Computed values

rev-vdW-DF2 gives the reaction Al(N(CH3)2)2(iPr-amd)* → Al(N(CH3)2)2* + iPr-amd* on Al-terminated Ni2Al3(10-11) (iPr-amd: N,N'-diisopropylacetamidinate) (remark: this method puts whole depositions too far uphill) a ΔE_rxn (species adsorbed separately) of -0.82 eV.
rev-vdW-DF2//r²SCAN+rVV10 predicts that the ligand transfer O* + BBr3 → O-BBr2* + Br*, which hands Br to a top Zr atom (originally bonded to 6 O) on uncovered monoclinic ZrO2 (-111) (simulation cell with a 1.33 nm² cross-section parallel to the surface) (remark: not checked against measurements; the ligand ends on another atom) has a reaction energy relative to the separated reactants of -2.95 eV.
HSE06-D3(BJ)//r²SCAN+rVV10 gives the etch step (*Ge)2GeF2 + Cl2(g) → (*Ge)GeClF2 + *GeCl (Cl2 breaking the Ge-Ge back bond; once the site has reacted with 1 F2) on Ge(111) with one F on each top Ge atom (simulation cell with a 1.25 nm² cross-section parallel to the surface) (remark: not checked against measurements; an adsorbed atom starts beneath the surface; other bonds change too) a reaction energy relative to the separated reactants of -1.45 eV.
rev-vdW-DF2 predicts that the reaction Al(CH3)I* → AlI* + CH3* on Al/Cu-terminated θ-CuAl2(101) (remark: this method puts whole depositions too far uphill) has a ΔE_rxn (species adsorbed separately) of 0.15 eV.